Compound  Symmetry  Method  Remark  Energy to give off solid Ga [eV per atom]
Ga2Rh5Sn  Pbam  r2SCAN meta-GGA  the crystal is unstable  0.76